DFT results

Task: estimate the r2SCAN meta-GGA result for rhombohedral Cd<sub>2</sub>Be<sub>2</sub>S<sub>3</sub>Se [R3m] (-1.5% uniaxial strain along [1-100], other dimensions held).
Answer: average nearest-neighbor distance ⟨d<sub>NN</sub>⟩ 2.276 angstrom, shortest center-to-vertex distance in the Se coordination polyhedron 2.205 angstrom and longest Se–X distance (X = first-shell neighbor) 2.310 angstrom

Q: What does r2SCAN meta-GGA give for rhombohedral LaLuPS [R3m]?
A: The crystallographic density D<sub>x</sub> is 6.703 g/cm^3, the average nearest-neighbor distance ⟨d<sub>NN</sub>⟩ is 2.798 angstrom, the a-axis lattice constant is 4.023 angstrom, the lattice parameter c is 19.98 angstrom and the average of the 6 shortest interatomic distances from the Lu site is 2.766 angstrom.